DFT results

With r2SCAN+D3(BJ), we obtain for S₄Se₂Sn₃ [#2] a hole mass (harmonic mean over directions) of 0.813 m_e.